{"compound": "In2AlAs3", "space_group": "P3m1", "method": "DFT-PBEsol", "density [g/cm³]": 5.061, "mean distance to the nearest neighbour [Å]": 2.540, "lattice constant a [Å]": 4.208, "lattice constant c [Å]": 10.30, "mean distance from the As site to its 4 nearest neighbours [Å]": 2.578}
{"compound": "RhCu", "space_group": "Cm", "method": "DFT (LDA)", "density of states within about 0.4 eV of the Fermi level [states/eV per atom]": 1.069}
{"compound": "AgZr₅Sb₃", "space_group": "P6₃/mcm, hexagonal", "system": "uniaxially strained by -1.6% along [11-20]", "method": "PET-OMat-S (machine-learned potential)", "volume [Å³ per atom]": 21.4}
{"compound": "wurtzite GeC", "space_group": "P6₃mc, hexagonal", "system": "wurtzite input cell", "method": "DFT (LDA)", "volume [Å³ per atom]": 11.9}